Computed values

BaSi2-type barium digermanide by r2SCAN meta-GGA → one-dimensional rms displacement of Ba atoms at 0 K 0.043 Å, one-dimensional rms displacement of Ge atoms at 0 K 0.049 Å
NiPdO3 in R-3 by r²SCAN+U → one-dimensional rms displacement of Ni atoms at 0 K 0.038 Å, one-dimensional rms displacement of Pd atoms at 0 K 0.028 Å, one-dimensional rms displacement of O atoms at 0 K 0.050 Å
YCu3S3 in P-31m by r2SCAN meta-GGA → one-dimensional rms displacement of Y atoms at 0 K 0.039 Å, one-dimensional rms displacement of Cu atoms at 0 K 0.054 Å, one-dimensional rms displacement of S atoms at 0 K 0.049 Å
tetragonal SnIn2S in I-42d by r²SCAN+rVV10 → one-dimensional rms displacement of In atoms at 0 K 0.046 Å, one-dimensional rms displacement of Sn atoms at 0 K 0.044 Å, one-dimensional rms displacement of S atoms at 0 K 0.055 Å
monoclinic ZnAsF5 in C2/c by r2SCAN meta-GGA → one-dimensional rms displacement of Zn atoms at 0 K 0.049 Å, one-dimensional rms displacement of As atoms at 0 K 0.047 Å, one-dimensional rms displacement of F atoms at 0 K 0.069 Å
hexagonal InK6Te4Cl in P6_3mc by r²SCAN+rVV10 → one-dimensional rms displacement of K atoms at 0 K 0.070 Å, one-dimensional rms displacement of In atoms at 0 K 0.043 Å, one-dimensional rms displacement of Te atoms at 0 K 0.049 Å, one-dimensional rms displacement of Cl atoms at 0 K 0.067 Å
monoclinic rubidium tungstate in C2/m by r2SCAN meta-GGA → one-dimensional rms displacement of Rb atoms at 0 K 0.053 Å, one-dimensional rms displacement of W atoms at 0 K 0.037 Å, one-dimensional rms displacement of O atoms at 0 K 0.073 Å
orthorhombic KGeON in Pca2_1 by r2SCAN meta-GGA → one-dimensional rms displacement of K atoms at 0 K 0.058 Å, one-dimensional rms displacement of Ge atoms at 0 K 0.034 Å, one-dimensional rms displacement of O atoms at 0 K 0.062 Å, one-dimensional rms displacement of N atoms at 0 K 0.054 Å
monoclinic ZnBa2GeO in P2_1/m by r²SCAN+rVV10 → one-dimensional rms displacement of Ba atoms at 0 K 0.041 Å, one-dimensional rms displacement of Zn atoms at 0 K 0.046 Å, one-dimensional rms displacement of Ge atoms at 0 K 0.046 Å, one-dimensional rms displacement of O atoms at 0 K 0.073 Å
tetragonal Zr6Ba2BCl17 in I4/m by r²SCAN+rVV10 → one-dimensional rms displacement of Ba atoms at 0 K 0.049 Å, one-dimensional rms displacement of Zr atoms at 0 K 0.037 Å, one-dimensional rms displacement of B atoms at 0 K 0.055 Å, one-dimensional rms displacement of Cl atoms at 0 K 0.059 Å
MoPt2-type Pt2W by r2SCAN meta-GGA → one-dimensional rms displacement of W atoms at 0 K 0.027 Å, one-dimensional rms displacement of Pt atoms at 0 K 0.027 Å
LaZn5 in P6/mmm by r2SCAN meta-GGA → one-dimensional rms displacement of La atoms at 0 K 0.037 Å, one-dimensional rms displacement of Zn atoms at 0 K 0.048 Å
orthorhombic Sc5As4Te in Immm by r2SCAN meta-GGA → one-dimensional rms displacement of Sc atoms at 0 K 0.047 Å, one-dimensional rms displacement of As atoms at 0 K 0.039 Å, one-dimensional rms displacement of Te atoms at 0 K 0.035 Å
Ba2SrCaO4 in P2/m by r2SCAN meta-GGA → one-dimensional rms displacement of Ba atoms at 0 K 0.038 Å, one-dimensional rms displacement of Sr atoms at 0 K 0.039 Å, one-dimensional rms displacement of Ca atoms at 0 K 0.053 Å, one-dimensional rms displacement of O atoms at 0 K 0.067 Å
triclinic Zr3Gd4O12 in P1 by r2SCAN meta-GGA → one-dimensional rms displacement of Gd atoms at 0 K 0.030 Å, one-dimensional rms displacement of Zr atoms at 0 K 0.033 Å, one-dimensional rms displacement of O atoms at 0 K 0.055 Å
cubic TaIrBa2O6 in Fm-3m by r2SCAN meta-GGA → one-dimensional rms displacement of Ba atoms at 0 K 0.034 Å, one-dimensional rms displacement of Ir atoms at 0 K 0.024 Å, one-dimensional rms displacement of Ta atoms at 0 K 0.025 Å, one-dimensional rms displacement of O atoms at 0 K 0.055 Å